Computed values

- periclase (MgO), B substituting for Mg next to Sc substituting for Mg, charge +1, Cs symmetry: RPBE at r²SCAN's lattice mean distance from B to 3 O neighbours (for the defect's B) 1.546 Å